gas-phase dissociative ionization e⁻ + RuMeF → RuMe⁺ + F + 2 e⁻; r2SCAN-D4//ωB97X-D3(BJ) (remark: not checked against measurements; a ground state's spin is unsure); thermochemical threshold E_th(0 K) 12.16 eV
gas-phase dissociative ionization e⁻ + AsMe2(iPr) → AsMe2⁺ + iPr + 2 e⁻; r2SCAN-D4//ωB97X-D3(BJ) (remark: not checked against measurements); thermochemical threshold E_th(0 K) 10.21 eV
reaction PCl2(g) + e⁻ → PCl⁺(g) + Cl(g) + 2e⁻; B2GP-PLYP-D3(BJ)//ωB97X-D3(BJ) (remark: not checked against measurements); thermochemical threshold E_th(0 K) 12.39 eV
the gas-phase dissociative electron attachment e⁻ + ZrCpF → ZrF + Cp⁻; B2GP-PLYP-D3(BJ)//ωB97X-D3(BJ) (remark: not checked against measurements; a ground state's spin is unsure; spin-contaminated); thermochemical threshold E_th(0 K) 2.99 eV
F⁺ fragment ion production via e⁻ + TaFCl3 → TaCl3 + F⁺ + 2e⁻ in the gas phase; ωB97M-V//ωB97X-D3(BJ) (remark: not checked against measurements; a ground state's spin is unsure; spin-contaminated); thermochemical threshold E_th(0 K) 23.23 eV
I⁺ fragment ion production via e⁻ + RhI3 → RhI2 + I⁺ + 2e⁻ in the gas phase; r2SCAN-D4//ωB97X-D3(BJ) (remark: not checked against measurements; includes a large, rough spin-orbit shift; a ground state's spin is unsure); thermochemical threshold E_th(0 K) 12.08 eV
gas-phase ion-pair formation e⁻ + SiMeI → SiI⁺ + CH3⁻ + e⁻; PBE0-D3(BJ)//ωB97X-D3(BJ) (remark: not checked against measurements); thermochemical threshold E_th(0 K) 10.34 eV
EI fragmentation TiF3(OH) + e⁻ → [OH]⁺ + TiF3 + 2e⁻ (gas phase); r2SCAN-D4//ωB97X-D3(BJ) (remark: not checked against measurements); thermochemical threshold E_th(0 K) 17.76 eV
H⁺ fragment ion production via e⁻ + InHBr → InBr + H⁺ + 2e⁻ in the gas phase; PBE0-D3(BJ)//ωB97X-D3(BJ) (remark: not checked against measurements); thermochemical threshold E_th(0 K) 14.45 eV
the gas-phase ion-pair formation e⁻ + TaCl4(dmae) → TaCl4⁻ + dmae⁺ (rearranged) + e⁻, dmae: 2-dimethylaminoethoxo; ωB97M-V//ωB97X-D3(BJ) (remark: not checked against measurements; a ground state's spin is unsure); thermochemical threshold E_th(0 K) 7.81 eV
gas-phase negative ion formation via e⁻ + BF2(NH2) → BF(NH2) + F⁻; PBE0-D3(BJ)//ωB97X-D3(BJ) (remark: not checked against measurements); thermochemical threshold E_th(0 K) 3.88 eV
gas-phase negative ion formation via e⁻ + GeBrI → GeI + Br⁻; ωB97M-V//ωB97X-D3(BJ) (remark: not checked against measurements); thermochemical threshold E_th(0 K) 0.04 eV
gas-phase dissociative electron attachment e⁻ + Rh(hfac) → Rh + hfac⁻, hfac: hexafluoroacetylacetonato; ωB97M-V//ωB97X-D3(BJ) (remark: not checked against measurements; a ground state's spin is unsure; an atom's spin-orbit lowering may be too small); thermochemical threshold E_th(0 K) -0.15 eV
gas-phase dissociative ionization e⁻ + AsH2(OtBu) → AsH(OtBu) + H⁺ + 2 e⁻; CCSD(T)//ωB97X-D3(BJ) (remark: not checked against measurements); thermochemical threshold E_th(0 K) 16.51 eV
Cl⁺ fragment ion production via e⁻ + WFCl2 → WFCl + Cl⁺ + 2e⁻ in the gas phase; r2SCAN-D4//ωB97X-D3(BJ) (remark: not checked against measurements; includes a large, rough spin-orbit shift; a ground state's spin is unsure); thermochemical threshold E_th(0 K) 17.73 eV
gas-phase dissociative electron attachment e⁻ + AlH2(SiMe3) → AlH(SiMe3)⁻ + H; r2SCAN-D4//ωB97X-D3(BJ) (remark: not checked against measurements); thermochemical threshold E_th(0 K) 2.22 eV